crystal & functional & remark & thermochemical threshold energy at 0 K [eV] \\
\hline
gas-phase dissociative electron attachment e⁻ + GeCl2(NMe2) → GeCl2⁻ + NMe2 & ωB97M-V//ωB97X-D3(BJ) & not checked against measurements & -0.27 \\